Compound	System	Functional	Remark	Initial-state Ga 1s core-level binding energy shift relative to the Ga average in the defect-free film [eV]	Ga 1s binding energy shift in the initial-state approximation, relative to the same atom without the defect [eV]
amorphous InGaZnO4 (cooled at 270 K/ps)	Ga atom (bonded to 4 O; 3.92 Å from the defect) at an O vacancy holding one H (charge -1; as H on metal; the missing O was bonded to 1 In, 1 Ga and 2 Zn; nearest metals Zn at 1.8 Å, In at 2.0 Å, Ga at 2.2 Å, Zn at 2.3 Å and In at 3.4 Å)	r²SCAN	not checked against measurements; a learned potential made the glass; it may ionize in a larger cell; metals trap two of the electrons, and in HSE06 such forms are almost never as stable as charge +1; includes a lasting rearrangement of the glass; without the cell's charged background, about 0.2 eV higher per unit of positive charge; with the core hole its sign may differ	-0.24	-0.16